First-principles data

| Formula | Space group | System | Theory | Remark | Result | measured |
|---|---|---|---|---|---|---|
| Ni2CN | P4/mmm | - | GGA-PBE | - | DOS near EF (about ±0.2 eV) 0.787 states/eV per atom; average Fermi velocity 3.414 10⁵ m/s; isotropic shear modulus μ (Hill approximation) 62.27 GPa; E_VRH 172.5 GPa; C11 351.9 GPa; C12 225.7 GPa | - |
| Ga6TeSe2S3 | Cm | - | PBE+D3(BJ) | - | calculated direct gap Eg,dir 0.973 eV | - |
| tetragonal lithium indium oxide | I4₁/amd | +3.6% biaxial strain in (100), no Poisson relaxation | GGA-PBEsol | without LO-TO splitting | highest Γ-point phonon frequency 536 1/cm | - |
| monoclinic hafnium molybdenum nitride HfMoN₂ | C2/m | - | GGA-PBEsol | - | heat of formation -1.25 eV atom⁻¹ | - |
| orthorhombic zinc germanium nitride | Ima2 | under 15 GPa pressure | r²SCAN | - | longest Zn–X distance (X = first-shell neighbor) 2.070 Å; change in cell volume -16.69 % | - |
| perovskite barium stannate | - | relaxed from R3m | GGA-PBEsol | - | frequency of the lowest Γ-point optical mode (negative values denote imaginary frequencies) 126.1 1/cm | - |
| Sr2GaNbO6 | P4/mmm | +1.2% shear strain between [100] and [001] | PW91 | - | ΔE vs. the undeformed cell 0.493 meV per atom; stress in shear 1.004 GPa | - |
| monoclinic vanadium zirconium sulfide VZrS₄ | P2/m | - | PBE+D3(BJ) | - | heat of formation -1.25 eV atom⁻¹ | - |
| YSc2InN4 | R3m | - | HSE06+D3(BJ) | - | calculated band-gap energy 1.81 eV | - |
| monoclinic zirconium tantalum titanium silicide Zr₂TaTiSi₄ | Pm | +3% uniaxial strain parallel to [100] | PET-OMat-S (machine-learned potential) | - | ΔE vs. the undeformed cell 10.94 meV per atom; uniaxial stress (tension positive) 6.867 GPa | - |
| cubic intermetallic Cd₃Zn | Pm-3m | - | GGA-PBE | - | DOS near EF (about ±0.2 eV) 0.358 states/eV per atom | - |
| hexagonal dihafnium sulfide | P6₃/mmc | biaxially strained by -0.5% in the (11-20) plane | GGA-PBE | - | volume per atom 19.5 Å3/atom | - |
| sperrylite (platinum diarsenide) | - | - | GGA-PBEsol | - | lattice parameter a 5.983 Å; density 10.70 g/cm3; avg. NN distance rNN 2.451 Å | a = 5.94 Å (sperrylite, pyrite type, X-ray diffraction), density 10.5 g/cm³ (sperrylite, mineral specific gravity) |
| rhombohedral intermetallic Y₃Pd₄ | R-3 | +4.5% uniaxial strain parallel to [0001] | PET-MAD-S 1.6 (machine-learned potential) | - | volume per atom 20.9 Å3/atom | - |
| trigonal intermetallic TlGaBi₂ | P3m1 | - | PET-OMat-S (machine-learned potential) | - | volume per atom 38.4 Å3/atom | - |
| FePb2 | P42/mnm | - | GGA-PBE | doubtful | frequency of the lowest Γ-point optical mode (negative values denote imaginary frequencies) 19.73 1/cm | - |
| monoclinic As₃Ga₂In₄P₃ | Cm | +1% uniaxial strain parallel to [001] | r²SCAN | - | longest P–X distance (X = first-shell neighbor) 2.589 Å; average transverse strain -0.335 % | - |
| hexagonal tantalum lead sulfide TaPbS₂ | P6₃/mmc | - | r²SCAN | - | lattice parameter a 3.362 Å; unit-cell edge length c 17.87 Å; density 8.587 g/cm3; avg. NN distance rNN 2.590 Å | a = 3.3 Å (hexagonal) |
| MoSeTe | - | sheet | GGA-PBEsol | doubtful | VBM depth below vacuum 5.55 eV | - |
| rhombohedral tantalum niobium carbide TaNbC₂ | R-3m | +3% uniaxial strain parallel to [11-20] | PET-OMat-S (machine-learned potential) | - | ΔE vs. the undeformed cell 11.86 meV per atom; uniaxial stress (tension positive) 11.21 GPa | - |
| cubic lead titanate | Pm-3m | lattice fixed to that of PbZrO₃ | PET-OMAD-S (machine-learned potential) | - | isotropic shear modulus μ (Hill approximation) 53.95 GPa; E_VRH 133.9 GPa; C11 134.0 GPa; C12 62.39 GPa; C44 71.02 GPa; Voigt-Reuss-Hill Poisson ratio ν_VRH 0.241 | unstrained PbTiO3 (P4mm): Young's modulus 81 GPa (298 K); unstrained PbTiO3 (cubic paraelectric, Pm-3m): C11 234 GPa (783 K), C44 62 GPa (783 K); unstrained PbTiO3 (tetragonal perovskite, P4mm): Poisson's ratio 0.2 |
| Pt3Al | Pm-3m | - | RPBE+SOC | - | DOS near EF (about ±0.2 eV) 0.656 states/eV per atom; average Fermi velocity 3.466 10⁵ m/s | - |
| orthorhombic titanium vanadium tungsten nitride TiV₂W₃N₆ | Imm2 | -3% uniaxial strain parallel to [001] | GGA-PBE | - | DOS near EF (about ±0.4 eV) 0.373 states/eV per atom; ΔE vs. the undeformed cell 16.33 meV per atom; uniaxial stress (tension positive) -18.12 GPa | - |
| orthorhombic niobium tungsten molybdenum sulfide NbWMo₂S₈ | Pmm2 | -1% uniaxial strain parallel to [100] | PBE+D3(BJ) | - | ΔE vs. the undeformed cell 1.275 meV per atom; uniaxial stress (tension positive) -2.200 GPa | - |